Task: estimate the B2GP-PLYP-D3(BJ)//ωB97X-D3(BJ) result for the gas-phase dissociative ionization e⁻ + Cu(OiPr) → Cu + OiPr⁺ (rearranged) + 2 e⁻ (remark: not checked against measurements).
Answer: 0 K thermochemical limit for the reaction 8.28 eV

Task: estimate the B2GP-PLYP-D3(BJ)//ωB97X-D3(BJ) result for the gas-phase dissociative electron attachment e⁻ + BH2(OMe) → BH(OMe) + H⁻ (remark: not checked against measurements).
Answer: 0 K thermochemical limit for the reaction 3.85 eV

Task: estimate the PBE0-D3(BJ)//ωB97X-D3(BJ) result for the gas-phase dissociative ionization e⁻ + WCl5(OH2) → WCl5⁺ + H2O + 2 e⁻ (remark: not checked against measurements).
Answer: 0 K thermochemical limit for the reaction 9.14 eV

Task: estimate the ωB97M-V//ωB97X-D3(BJ) result for the gas-phase dissociative electron attachment e⁻ + ZnEt(OEt) → ZnEt + OEt⁻ (remark: not checked against measurements).
Answer: 0 K thermochemical limit for the reaction 2.08 eV

Task: estimate the r2SCAN-D4//ωB97X-D3(BJ) result for dissociative ionization of gaseous TiO(OH) into Ti(OH) + O⁺ + 2 e⁻ by electron impact (remark: not checked against measurements; a ground state's spin is unsure).
Answer: 0 K thermochemical limit for the reaction 20.74 eV

Task: estimate the ωB97M-V//ωB97X-D3(BJ) result for the gas-phase dissociative ionization e⁻ + Mn(OH)(CO)3 → Mn(OH)(CO)2⁺ + CO + 2 e⁻ (remark: not checked against measurements; far from the other functionals).
Answer: 0 K thermochemical limit for the reaction 7.40 eV

Q: What does PBE0-D3(BJ)//ωB97X-D3(BJ) give for the gas-phase dissociative electron attachment e⁻ + TiCp(OH)2 → TiCp(OH) + OH⁻ (remark: not checked against measurements)?
A: The 0 K thermochemical limit for the reaction is 3.16 eV.

Task: estimate the CCSD(T)//ωB97X-D3(BJ) result for the dissociative attachment of a free electron to SbCl2I (gas phase, products SbClI⁻ and Cl) (remark: not checked against measurements; a ground state's spin is unsure).
Answer: 0 K thermochemical limit for the reaction 1.27 eV

Task: estimate the ωB97M-V//ωB97X-D3(BJ) result for VO⁺ formation from gas-phase VOBr (e⁻ + VOBr → VO⁺ + Br + 2e⁻) (remark: not checked against measurements).
Answer: 0 K thermochemical limit for the reaction 11.04 eV

Task: estimate the PBE0-D3(BJ)//ωB97X-D3(BJ) result for dissociative electron attachment to gas-phase WOCl3 yielding O⁻ and WCl3 (remark: not checked against measurements).
Answer: 0 K thermochemical limit for the reaction 5.47 eV

Q: What does r2SCAN-D4//ωB97X-D3(BJ) give for the electron-induced gas-phase heterolysis of H2NCH2CH2NH2 to NH2CH2CH2⁺ and NH2⁻ with rearrangement of the cation (parent molecule: ethylenediamine) (remark: not checked against measurements)?
A: The 0 K thermochemical limit for the reaction is 8.12 eV.

Task: estimate the ωB97M-V//ωB97X-D3(BJ) result for the gas-phase dissociative ionization e⁻ + Si(CH2Ph)(OMe)3 → Si(OMe)3⁺ + CH2Ph + 2 e⁻ (remark: not checked against measurements).
Answer: 0 K thermochemical limit for the reaction 9.69 eV